Within PBE0-D3(BJ), the gas-phase reaction Ba(thd)2 → Ba(thd) + thd (thd: 2,2,6,6-tetramethyl-3,5-heptanedionato) is found to have a d(Ba-O) to the leaving ligand in the reactant of 2.527 Å, a total Wiberg-Mayer bond order to the leaving ligand of 0.25, an atoms-in-molecules (AIM) charge on the leaving ligand in the reactant of -0.86 e and a De to unrelaxed fragments of 519 kJ/mol.